Simulation summary

Sr<sub>2</sub>IrH<sub>5</sub> (I4mm), temperature: 600, doping: 20 by a constant relaxation time in r2SCAN with spin-orbit coupling => S (n-type, 10²⁰ cm⁻³, 600 K, constant τ) -272 μV K⁻¹, p-type Seebeck coefficient S (CRTA, p = 10²⁰ cm⁻³, T = 600 K) 285 μV K⁻¹
RbLiCd<sub>2</sub>Bi<sub>2</sub> (P-3m1), temperature: 600, doping: 20 by a constant relaxation time in r2SCAN with spin-orbit coupling => S (n-type, 10²⁰ cm⁻³, 600 K, constant τ) -70 μV K⁻¹, p-type Seebeck coefficient S (CRTA, p = 10²⁰ cm⁻³, T = 600 K) 98 μV K⁻¹